DFT results

r²SCAN predicts that NaSr₁₇Cu₁₈P₁₈ (P3̄m1, no. 164) has an atomic volume of 20.6 Å³/atom.
r2SCAN+rVV10 gives Ag2AuInBi2 (Cmcm) a formation energy from the elements of 0.02 eV per atom.
HSE predicts that Sr2Cu2MgO2S2 (I4/mmm) has a theoretical band gap of 2.79 eV.
DFT-LDA gives Zr₈C₄O₃ (R3̄m, no. 166) an atomic volume of 12.9 Å³/atom.
r2SCAN+rVV10 predicts that Ag₂HgGeTe₂Se₂(201̄) (C2, no. 5) (remark: perhaps lowered by a distortion) has a surface formation energy of 0.39 J m-2.
HSE predicts that Li₄Mn₃Fe₃Nb₂O₁₆ (P1, no. 1) has a theoretical smallest valence-to-conduction band separation at the same k-point of 2.62 eV.
r²SCAN gives Ba₃Sc₂O₆(001) (I4/mmm, no. 139) an E_vac − E_VBM of 4.02 eV.
r²SCAN gives AlSiSe (R3̄m, no. 166) a hydrogenic donor binding energy of 163.4 meV, a donor Bohr radius of 5.48 Å and a static permittivity εs in the screened Coulomb potential of a point charge of 8.1.
r²SCAN predicts that the neutral N vacancy in orthorhombic zinc germanium nitride (Pna2₁, no. 33) (N-rich regime) has a ΔEf of 3.18 eV.
r²SCAN gives MoSI(100) (F4̄3m, no. 216) an E_vac − E_VBM of 5.20 eV.
r²SCAN gives Hg₅TeSe₄ (I4̄m2, no. 119) a formation energy from the elements of -0.24 eV per atom.
G0W0@r2SCAN, before the exciton predicts that Sr₂MgTeO₆ (C2/m, no. 12) has a theoretical QP gap Eg (G₀W₀, no e–h interaction) of 5.60 eV.
r²SCAN gives ThSnPo (P4/nmm, no. 129) a formation energy from the elements of -0.93 eV per atom.
r²SCAN gives the (010) surface of TbTaO4 (C2/c) a surface formation energy of 0.83 J m-2.
r2SCAN+rVV10 gives Th₂Co₂Tl (Cmmm, no. 65) a K0 of 103 GPa.
r²SCAN predicts that SmRhIn (P6̄2m, no. 189) has a formation energy from the elements of -0.83 eV per atom.